Simulation summary

orthorhombic AuNiAl4 (space group Cccm); PET-OMat-S (machine-learned potential); lowest Γ-point phonon frequency excluding acoustic modes (imaginary reported as negative) 52.86 cm-1
rhombohedral TlNaF2 (space group R-3m), constrained to the KNaF2 lattice; GGA-PBEsol; lowest Γ-point phonon frequency excluding acoustic modes (imaginary reported as negative) 66.33 cm-1
Ga2PSb (space group P3m1); PET-OMat-S (machine-learned potential); lowest Γ-point phonon frequency excluding acoustic modes (imaginary reported as negative) 51.46 cm-1
hexagonal Cs3IBr2 (space group P-6m2); LDA; lowest Γ-point phonon frequency excluding acoustic modes (imaginary reported as negative) 38.03 cm-1
trigonal Ga2AlAsSb2 (space group P3m1); MACE-MPA-0 (machine-learned potential); lowest Γ-point phonon frequency excluding acoustic modes (imaginary reported as negative) 39.88 cm-1
WC-type tungsten mononitride, pressurized to 16 GPa; GGA-PBE; lowest Γ-point phonon frequency excluding acoustic modes (imaginary reported as negative) 491.6 cm-1
monoclinic PdCo2Ni (space group P21/m); PET-OMat-S (machine-learned potential); lowest Γ-point phonon frequency excluding acoustic modes (imaginary reported as negative) 98.47 cm-1
CuPt-ordered Ga2PAs (space group R3m), +1.5% uniaxial strain parallel to [0001]; GFN1-xTB (tight binding); lowest Γ-point phonon frequency excluding acoustic modes (imaginary reported as negative) 60.54 cm-1
W3MoS8 (space group P-6m2), -1.5% biaxial strain in the (0001) plane; PBE+D3(BJ); lowest Γ-point phonon frequency excluding acoustic modes (imaginary reported as negative) 21.38 cm-1; mean clamped-ion dielectric constant 11.80; long-wavelength refractive index n∞ averaged over polarisation directions 3.435
rutile titania (space group P42/mnm), biaxially strained by -1% in the (001) plane; r2SCAN+D3(BJ); lowest Γ-point phonon frequency excluding acoustic modes (imaginary reported as negative) 92.39 cm-1; mean clamped-ion dielectric constant 7.028; long-wavelength refractive index n∞ averaged over polarisation directions 2.651; signed birefringence (nε − nω) 0.194 [measured: unstrained TiO2 (rutile, P42/mnm): electronic permittivity 7 (single crystal, direction not clearly stated), refractive index 2.903 (at 589 nm, higher of two principal indices), size of the birefringence 0.275 (at 589 nm)]
cubic Ru3Rh (space group Pm-3m); PBE+D3(BJ); lowest Γ-point phonon frequency excluding acoustic modes (imaginary reported as negative) 130.7 cm-1
orthorhombic Ca2Hf2SiCl5 (space group Immm); vdW-DF2; lowest Γ-point phonon frequency excluding acoustic modes (imaginary reported as negative) -46.36 cm-1
M'-yttrium tantalate, biaxially strained by +1.6% in the (001) plane; GGA-PBE; lowest Γ-point phonon frequency excluding acoustic modes (imaginary reported as negative) 85.80 cm-1; mean clamped-ion dielectric constant 4.590; long-wavelength refractive index n∞ averaged over polarisation directions 2.142
hexagonal K5AgS3 (space group P-62m); PET-MAD-S 1.6 (machine-learned potential); lowest Γ-point phonon frequency excluding acoustic modes (imaginary reported as negative) -44.92 cm-1
cubic Ca2AuAs (space group Fm-3m); GGA-PBE; lowest Γ-point phonon frequency excluding acoustic modes (imaginary reported as negative) 62.46 cm-1
rocksalt titanium mononitride, uniaxial ε_[001] = +3%, ε⊥ = 0; GGA-PBEsol; lowest Γ-point phonon frequency excluding acoustic modes (imaginary reported as negative) 444.7 cm-1